According to rev-vdW-DF2 on r²SCAN+rVV10 geometries, one Y atom on free-standing monolayer h-BN with a 21.8° tilt boundary of pentagons and heptagons, with N-N bonds (remark: the same calculation in r2SCAN+rVV10 missed its lab check; the highest hop lies on one face, not in the crossing) has an ETS − E_free atom for penetration through the sheet of -0.31 eV and a transition-state energy of through-layer migration, adatom on the pristine layer as reference of 0.26 eV.